Computed values

DFT-HSE06 run on ZrTiSi4 [P-1], (010) surface, 5.0 Å film finished: density of states within about 0.2 eV of the Fermi level = 0.216 states/eV per atom
r2SCAN+rVV10 run on Nb2CSe2 [R-3m, No. 166] finished: density of states within about 0.2 eV of the Fermi level = 0.208 states/eV per atom
HSEsol run on ZrNi3Zn2 [P-3m1, No. 164], (10-10) slab, 10.8 Å thick film finished: density of states within about 0.2 eV of the Fermi level = 0.429 states/eV per atom
SCAN+rVV10 run on YAg8 [I4/mmm, No. 139], (110) slab, 12.4 Å thick film finished: density of states within about 0.2 eV of the Fermi level = 0.423 states/eV per atom
DFT-r2SCAN run on Mg5Cu, (10-10) film, about 9 Å thick ({11-20} on the underlying hexagonal axes), with In for the outermost Mg finished: density of states within about 0.2 eV of the Fermi level = 0.396 states/eV per atom
DFT-r2SCAN run on SrPdAgSi2 [I-4m2, No. 119], (100) slab, 8.7 Å thick film finished: density of states within about 0.2 eV of the Fermi level = 0.517 states/eV per atom
DFT-HSE06 run on VIr3 [Pm-3m, No. 221], (311) slab, 3.4 Å thick film finished: density of states within about 0.2 eV of the Fermi level = 0.738 states/eV per atom
DFT-PBEsol run on Ru4Pt3 [I4/mmm, No. 139], (110) slab, 9.5 Å thick film finished: density of states within about 0.2 eV of the Fermi level = 1.114 states/eV per atom